Computed values

compound	space group	method	remark	result
intermetallic IrBe3	C2/m	DFT-r2SCAN	-	magnetic moment 0.00 μB/atom
potassium sodium vanadium oxide (KNa2VO4)	I-42m	DFT-r2SCAN	without LO-TO splitting	highest zone-center phonon 832 cm-1
NaPb2SbTe4	Cm	DFT-HSE06	-	calculated least direct gap 1.23 eV
intermetallic Li3Tl	Fm-3m	DFT-r2SCAN	-	highest vibration at Γ, without the longitudinal shift 349 cm⁻¹; lowest optical vibration 183 cm⁻¹; root-mean-square frequency of the vibrations 251 cm⁻¹